According to DFT (PBEsol), a (010) slab of Si3CSn2 (Cm, no. 8) (5.8 Å film) has a theoretical band-gap energy of 0.0 eV.

At the r2SCAN+rVV10 level, a (110) slab of Ti2CrAg (P4/mmm, no. 123) (8.5 Å film) shows a mean density of states in a window of roughly ±0.2 eV centred on EF of 0.947 states/eV per atom.

At the DFT (PBEsol) level, a (100) slab of HfCuGe2 (P4/nmm, no. 129) (7.5 Å film) shows a workfunction of 4.5 eV.

According to PET-MAD-S 1.6 (machine-learned potential), Cu4Cd2SiGeSe4Te4 (P1) has a bulk elastic modulus of 55 GPa.

At the PBEsol+DMFT level, a (100) slab of MnCoZn2 (I4/mmm, no. 139) (3.6 Å film) shows a maximum long-time d-shell magnetic moment in the paramagnetic phase of 3.721 μB and a largest equal-time local magnetic moment of any d shell of 3.805 μB.

According to SCAN+rVV10, La4FeRuRh2Ge8 (Cm, no. 8) (remark: doubtful: it includes the strain energy of another functional's geometry) has a heat of formation of -0.8 eV per atom.

At the DFT-LDA level, ScAlCl6 (R3, no. 146) shows a directionally averaged hole effective mass (harmonic mean) of 1.914 m_0, a G_VRH of 13.30 GPa, a VRH Young's modulus of 33.72 GPa, a Γ-point frequency of the computational cell's topmost phonon branch of 412.1 cm-1 and a Poisson's ratio (Voigt–Reuss–Hill average) of 0.268.

According to PET-OMAD-S (machine-learned potential), mercury substituting for zinc in ScHf2Rh4Zn (R-3m, no. 166) (1 in 4) has an energy of substitution of 0.7 eV.

According to DFT (PBEsol), the (10-10) surface of Ti3Cu4Ge2 (P-62m) (15.9 Å film) has a workfunction of 3.8 eV.

At the r2SCAN meta-GGA level, rhenium substituting for niobium in ilmenite-type lithium niobate (R-3, no. 148) (1 in 8) (remark: doubtful: the run may have ended in a false, metastable or unconverged electronic or spin state) shows a theoretical E_LUMO − E_HOMO of 0.000 eV.

At the r2SCAN+rVV10 level, iron substituting for molybdenum in ordered W0.75Mo0.25Si2 (P4/mmm, no. 123) (1 in 4) shows a mean density of states in a window of roughly ±0.4 eV centred on EF of 0.107 states/eV per atom, a spin polarization ratio near the Fermi energy of 16.47 %, a net μ_spin per cell of 1.812 μB and a maximum spin magnetic moment on a single atom of 1.843 μB.

At the DFT (PBEsol) level, BaLaAl2O6 (Fm-3m, no. 225) shows a mean density of states in a window of roughly ±0.4 eV centred on EF of 0.617 states/eV per atom.

According to MACE-MPA-0 (machine-learned potential), TiTaGe (P-62m, no. 189) has an elastic stiffness coefficient c44 of 126.5 GPa, a Poisson's ratio (Voigt–Reuss–Hill average) of 0.286, a longitudinal sound velocity vl (polycrystalline) of 5.600 km s⁻¹, a polycrystalline shear wave velocity of 3.063 km s⁻¹ and a θD^el of 402.7 K.

According to r2SCAN meta-GGA, lead substituting for iridium in TaIrSi (Pnma, no. 62) (1 in 8) has an a of 6.431 Å, a length of lattice vector b of 3.813 Å, a unit-cell parameter c of 7.388 Å, a mean dopant-site bond length (CN = 4) of 2.633 Å and a per-atom volume change ΔV/V0 of 2.915 %.

According to r2SCAN meta-GGA, yttrium substituting for cerium in CeFe2P2 (I4/mmm, no. 139) (1 in 5) has a mean density of states in a window of roughly ±0.4 eV centred on EF of 0.929 states/eV per atom.

At the DFT (PBEsol) level, a (001) slab of CuBiO3 (P21/c, no. 14) (12.6 Å film) shows a surface energy per unit area of 0.4 J m-2.

According to r2SCAN+rVV10, a (110) slab of V5Mo3 (P4/mmm, no. 123) (10.7 Å film) has a workfunction of 4.8 eV.

At the AM05 level, manganese substituting for palladium in MoSi2-type Ti2Pd (I4/mmm, no. 139) (1 in 9) shows a mean density of states in a window of roughly ±0.4 eV centred on EF of 0.850 states/eV per atom.

At the r2SCAN meta-GGA level, vanadium substituting for hafnium (site 1 of 2) in Pb3Hf2TiO9 (P3m1, no. 156) (1 in 4) shows a net μ_spin per cell of 1 μB and a maximum spin magnetic moment on a single atom of 0.973 μB.

According to r2SCAN meta-GGA, Sc5Rh4Sn (P4/mmm) has a heat of formation of -1.0 eV per atom.

At the HSE06 hybrid DFT level, a (11-20) slab of BaMgAgGa (R3m, no. 160) (7.0 Å film) shows a mean density of states in a window of roughly ±0.2 eV centred on EF of 0.615 states/eV per atom.

According to PBEsol+DMFT, Bi substituting for Mo in CrMoF6 (R-3) (1 in 4) has a maximum long-time d-shell magnetic moment in the paramagnetic phase of 2.936 μB and a largest equal-time local magnetic moment of any d shell of 3.011 μB.

According to HSE12s, Co3Ni4Al7 (Pm, no. 6) has a mean density of states in a window of roughly ±0.4 eV centred on EF of 0.287 states/eV per atom.

At the r2SCAN meta-GGA level, Ca9Mg9Pd16Au2Si18 (P1, no. 1) (middle pair) shows a shortest Au–Au distance of 4.261 Å.